LaAg10Zn2 intermetallic (C2/m) | r2SCAN meta-GGA | magnetic moment 0.00 μB/atom
V5P2N (Pbam) | r2SCAN meta-GGA | volume 11.4 Å³/atom
Ta3Nb7 intermetallic (C2/m), (010) slab | r2SCAN meta-GGA | work function 4.65 eV
LuBeGe (lutetium beryllium germanide) (P-6m2), (10-11) slab | r2SCAN meta-GGA | surface energy 1.51 J/m2